tetragonal GaAlSb₂ (space group No. 115), Ta in an interstitial position (Taᵢ), an ordered alloy / HSE06 hybrid DFT (remark: a lower state may be missing; this method missed its lab check) / highest stable charge state 2 e / lowest charge state that is stable 0.00 e